Computed values

bcc Fe (Im-3m), Ga_Fe defect
functional: RPBE
remark: this method missed its lab check
one third of the trace of the isotropic elastic dipole tensor, Tr(P)/3 (positive if the defect expands the lattice): 5.5 eV

hydroxylated monoclinic HfO2(-111), with 2.3 terminal OH, 2.3 bridging OH and 2.3 H2O per nm², N atom (in C8H26N4Zr; bonded to H, 2 C and Zr; donating an H bond to O; one of 2 alike) of reacted Zr(NMe2)4 (turned into C8H26N4Zr (with H2 from the slab, on O)), coverage 0.76 per nm²
functional: r2SCAN on r2SCAN+rVV10 geometries
remark: other products may be lower
ground-state QTAIM charge of N: -1.26 e
final-state Bader charge of N, including the core-hole charge: -1.22 e
adsorbate Bader electron gain in the core-hole state (overstates charge transfer): 0.13

orthorhombic Cu₃Al intermetallic (Pmmn), freestanding 1.16-nm-thick (010)-oriented thin film, with a the shorter of a and b, 9 atomic layers, both terminations Al/Cu
functional: DFT (r2SCAN)
remark: this method missed its lab check on elements' work functions
work function Φ: 4.30 eV

In₂O₃ (bixbyite), (111) surface, no adsorbates, ligand transfer O* + SOF2 → O-SOF* + F*, which hands F to a top In atom (originally bonded to 5 O), surface area of 1.78 nm² per cell
functional: ωB97M-V//r2SCAN+rVV10
remark: not checked against measurements; a higher saddle may lie on the way
saddle-point energy relative to the separated reactants: 0.01 eV
energy barrier for the back reaction: 0.95 eV

amorphous Ga-Zn oxide (Ga:Zn = 1:5), O vacancy (charge +2)
functional: DFT (r2SCAN)
remark: not checked against measurements; a learned potential made the glass; with the core hole its sign may differ; some sites include a lasting rearrangement of the glass
1σ spread over 29 sites of the initial-state O 1s core-level shift, site-averaged over O atoms within 4 Å of the defect, relative to those atoms without the defect: 0.10 eV

beta-Si3N4 (P63/m), Hg on Si's site, charge -1, spin 1/2, about Cs symmetry, nucleus: Hg with 4 N at 2.07 to 2.16 Å, part of the defect, 2.16 Å from the atom with the most spin
functional: hybrid DFT (HSE06)
remark: the isotropic part lacks core polarization
smallest principal ¹⁹⁹Hg hyperfine interaction constant by absolute value: -709 MHz
Hg-199 hyperfine principal value with the intermediate modulus: -1133 MHz
largest-magnitude principal value of the ¹⁹⁹Hg hyperfine tensor: -1206 MHz

elementary step CH₃C(C)NCCHN* → CH₃C(C)NC* + HCN* on CoAl(110) (Al/Co termination) precovered with 2.2 I per nm², in-plane cell area 0.91 nm²
functional: rev-vdW-DF2
remark: this method missed its lab check on clean surfaces' barriers; the barrier may be too high, as the path starts above the reactants' lowest state; the program warned about an electronic state
forward barrier Ea,fwd, referenced to the adsorbed reactant: 1.41 eV
transition-state energy relative to the separately adsorbed products: 1.95 eV
ΔEa,app (covered − clean), with gas-phase reference states: 0.10 eV

reaction Ir(MeCp)(cod)* → Ir(cod)* + (MeCp)* on Ir(111) precovered with 5.6 NH per nm², 1.61 nm² cell, cod: 1,5-cyclooctadiene
functional: harmonic transition-state theory on RPBE//rev-vdW-DF2
remark: the layer has a lower arrangement that the search missed; the search may have missed a lower arrangement of the layer; DFT didn't follow the whole path; may be too fast, as any rise to the separated fragments isn't counted
log10 γ (reaction probability per gas-phase collision with the surface, no blocking by the layer, 300 °C): -32.9